According to optB88-vdW//rev-vdW-DF2, the NiSi2(111) surface reaction H2O* → OH* + H* (Si-terminated slab, 15.6 at./nm² of preadsorbed Si) (simulation cell of 1.15 nm² in the surface plane) (remark: the same calculation in rev-vdW-DF2 missed its lab check on clean surfaces' barriers; the surface itself rearranges) has an activation energy (E_a) relative to the adsorbed reactant state of 0.29 eV and a TS energy vs. gas-phase reactant of 0.08 eV. At the HSE06 level, interstitial Pt in MgZn3Se4 (P-43m) (an ordered alloy) (remark: a lower state may be missing; spin-orbit coupling matters here, and is left out; less sure for a partly filled d or f shell; the host's gap may be too narrow; this method missed its lab check) shows a transition level ε(+2/+1) measured from the VBM of 0.43 eV, a transition level ε(+2/+1) measured down from the CBM of 2.21 eV, a transition level ε(+1/0) measured from the VBM of 0.74 eV and a transition level ε(+1/0) measured down from the CBM of 1.90 eV. At the transition-state theory with Eckart tunneling on PW6B95-D3(BJ)//ωB97X-D3(BJ) level, gas-phase silyl group transfer between InF3 and SiHCl3 producing In(SiCl3)F2 and HF (remark: not checked against measurements) shows a log10 of the bimolecular rate constant in cm³/(molecule·s) at 100 °C (high-pressure limit) of -25.8, a log10 of the bimolecular rate constant in cm³/(molecule·s) at 200 °C (high-pressure limit) of -23.4, a log10 of the bimolecular rate constant in cm³/(molecule·s) at 300 °C (high-pressure limit) of -21.8 and a log10 of the bimolecular rate constant in cm³/(molecule·s) at 400 °C (high-pressure limit) of -20.7. According to PBEsol ΔSCF on r2SCAN+rVV10 geometries, a surface Ge atom (bonded to 3 Ge, and to C of the adsorbate; 0.5 Å below the adsorbate-free surface's top heavy atom) beside intact adsorbed Pt(MeCp)Me3 on pristine p(2×2)-reconstructed Ge(100) with buckled dimers (coverage 0.78 × 10¹⁴ cm⁻²) (remark: its lab check passed, but had no case like this; partly dissociated, with a bond stretched by over 18%; a 3p hole stands in for the 3d one; at best metastable, as a reacted form is lower) has a Ge 3d5/2 core ionization energy (relative to the vacuum level of the surface with no adsorbate, calibrated using one experimental peak) of 33.91 eV and a Ge 3d5/2 core-level shift with respect to the substrate line of 0.08 eV.